{"compound": "La2CuO4", "space_group": "Cmce", "system": "Li substituting for Cu, 1 in 4", "method": "r²SCAN+SOC", "remark": "doubtful: it includes the strain energy of another functional's geometry", "substitution energy [eV]": -2.78}
{"compound": "Ga2TeSe", "space_group": "P63mc", "system": "sheet, 1 layer", "method": "HSE06@PBE", "remark": "doubtful", "ionization energy [eV]": 5.82}
{"compound": "MoCrB2", "space_group": "I41md", "system": "(110) surface, 4.3 Å film", "method": "PBE", "remark": "doubtful", "surface energy [J/m2]": 2.78}
{"compound": "MnP-type NiGe(1 0 0) slab", "system": "8.1 Å thick layer", "method": "PBE", "mean distance to the nearest neighbour [Å]": 2.379, "distance between the film's outermost nuclei [Å]": 7.324, "shortest distance between two atoms [Å]": 2.337}